- monoclinic ordered Zr0.5Ti0.5Te2 (space group P2/m, no. 10), neutral N interstitial (N_i), 48-atom supercell: HSE06+D3(BJ) density of states within about 0.4 eV of the Fermi energy 0.168 states/eV per atom